DFT results

| Formula | Space group | System | Method | Remark | Result |
|---|---|---|---|---|---|
| tetragonal indium monoxide | I4/mmm | - | r2SCAN shifted to the HSE06 gap | - | α_direct at λ = 589 nm 4.3 per μm |
| monoclinic TiSnO4 | Cm | V_Ti^{×} center, 2a site (0, 0, 0), Ti-rich conditions | r2SCAN meta-GGA | - | defect formation energy (no ionic relaxation) 17.32 eV; net moment change 2 Bohr magnetons |
| tetragonal Co4Al | I4/m | - | r2SCAN with spin–orbit coupling | - | MCA constant 0.13 MJ/m³; magnetocrystalline anisotropy energy 0.011 meV per magnetic atom; magnetic anisotropy field HK 0.24 T; magnetic hardness parameter 0.30; upper limit of the energy product 206 kJ/m³ |
| P63/m Nb3S4(10-10)/I4mm Pb2ZrTiO6(100) [perovskite (110)] | - | - | r2SCAN+rVV10 | this method failed a lab check: work of separation | work of separation 1.23 J/m^2 |
| hexagonal NbMn3B2 | P6/mmm | - | r2SCAN with spin–orbit coupling | - | orbital moment per Mn atom (M ∥ c) 0.016 Bohr magnetons; mL(Nb) with spins along the a direction -0.014 Bohr magnetons; mL(Mn) with spins along the a direction 0.016 Bohr magnetons |
| hexagonal VCo7 | P-6m2 | - | r2SCAN meta-GGA | - | bulk modulus B0 207 GPa |
| monoclinic Sr8Au2In | C2/m | Au-197 Moessbauer spectrometry | r2SCAN meta-GGA | - | electric quadrupole splitting at the gold nucleus -1.05 mm/s; principal component of the electric field gradient at the gold site -9.87 ×10²¹ V/m²; quadrupole asymmetry parameter for gold 0.19 |
| La4IrSi3 | Pmm2 | - | r2SCAN meta-GGA | - | principal component of the electric field gradient at the iridium site 20.7 ×10²¹ V/m²; quadrupole asymmetry parameter for iridium 0.04; magnitude of the Ir quadrupole coupling constant 409 MHz; highest-frequency Ir NQR line 204 MHz |